Computed values

CdRh$_{2}$H$_{2}$ (#139) by DFT-r2SCAN => density 10.42 g/cm³, energy above competing phases 87 meV/atom, cohesive energy 3.34 eV/atom, states at Fermi level 0.42 per eV per atom
ZnThTeO6 (P312) by DFT-r2SCAN => density 7.30 g/cm³, energy above competing phases -14 meV/atom, cohesive energy 5.22 eV/atom
Hf$_{4}$BSe$_{3}$ (#160) by DFT-r2SCAN => density 11.02 g/cm³, energy above competing phases 36 meV/atom, cohesive energy 6.13 eV/atom, states at Fermi level 0.38 per eV per atom
HgK$_{2}$O$_{2}$ (#139) by r²SCAN+rVV10 => density 5.00 g/cm³, energy above competing phases -220 meV/atom, cohesive energy 2.88 eV/atom
tantalum monosulfide (#187) by DFT-r2SCAN => density 11.53 g/cm³, energy above competing phases 246 meV/atom, cohesive energy 6.26 eV/atom, states at Fermi level 0.58 per eV per atom; vs expt.: TaS (phase not stated): density = 9.2 g/cm³
ThBi$_{2}$Ba$_{3}$O$_{9}$ (#158), no spin by DFT-r2SCAN => density 7.74 g/cm³, cohesive energy 5.35 eV/atom
IrSrSi (#129) by DFT-r2SCAN => density 6.91 g/cm³, cohesive energy 5.35 eV/atom, states at Fermi level 0.447 per eV per atom
Re3Ni (P63/mmc) by DFT-r2SCAN => density 18.89 g/cm³, energy above competing phases -102 meV/atom, cohesive energy 6.94 eV/atom, states at Fermi level 0.34 per eV per atom
MoTi$_{6}$Ge (#166) by DFT-r2SCAN => density 5.78 g/cm³, energy above competing phases 145 meV/atom, cohesive energy 4.84 eV/atom, states at Fermi level 0.80 per eV per atom
PdLi$_{3}$O$_{2}$F (#47) by DFT-r2SCAN => density 4.38 g/cm³, energy above competing phases 23 meV/atom, cohesive energy 4.15 eV/atom
zirconium nitride bromide (#59) by r²SCAN+rVV10 => density 4.77 g/cm³, energy above competing phases 43 meV/atom, cohesive energy 5.99 eV/atom
KTa2O5 (I41/amd) by DFT-r2SCAN => density 8.06 g/cm³, energy above competing phases 77 meV/atom, cohesive energy 6.73 eV/atom, states at Fermi level 0.10 per eV per atom